With r2SCAN+rVV10, we obtain for K2NbMo5S6 (space group Pm) an energy of formation of -0.94 eV/atom.